Simulation summary

Crystal	Symmetry	Case	Functional	Remark	Result
Zr atom dissolved interstitially in amorphous Ti$_{35}$Al$_{15}$N$_{50}$	-	largest-void insertion with ionic relaxation, mean of the per-site values	RPBE on r²SCAN geometries	not checked against measurements; a learned potential made the glass; an estimate, as the glass settled further at some sites; the glass settled further at some sites	formation energy in the Zr-rich limit (bulk Zr reference) -0.98 eV
molybdenum monocarbide	P$\bar{6}$m2	zirconium dopant on a molybdenum site ($\mathrm{Zr_{Mo}}$)	r²SCAN	not checked against measurements	solution energy of Zr relative to bulk Zr and bulk Mo 0.76 eV
HfC	Fm-3m	interstitial Ga	optB86b-vdW on r²SCAN geometries	not checked against measurements	Ga defect formation energy (reference: elemental bulk Ga) 7.06 eV
Mo3Si	Pm-3n	interstitial Ru	RPBE on r²SCAN geometries	not checked against measurements	Ru defect formation energy (reference: elemental bulk Ru) 5.51 eV